DFT results

Q: What does HISS give for In7P2As5 [R3m]?
A: The calculated band gap is 1.05 eV.

Q: What does HSE give for copper silver indium sulfide (CuAgIn₂S₄) [I-4]?
A: The volume is 23.1 Å³/atom.